DFT results

r²SCAN gives an O atom (bonded to 1 In and 2 Ga; 3.97 Å from the defect) at interstitial H (charge -1; as H on metal; nearest metals In at 1.8 Å, Zn at 2.1 Å, In at 2.8 Å, Ga at 3.1 Å and Zn at 3.3 Å) in a-InGaZnO4 (cooling rate 270 K/ps) (remark: such values missed their lab check; a learned potential made the glass; usually not the lowest form at this charge; includes a lasting rearrangement of the glass) a ¹⁷O quadrupole coupling constant (C_Q) of 5.10 MHz and an EFG tensor asymmetry of 0.66.